Computed values

| crystal | symmetry | functional | computed electronic band gap [eV] |
|---|---|---|---|
| Mg2HgZnTe4 | P3m1 | HSEsol | 1.25 |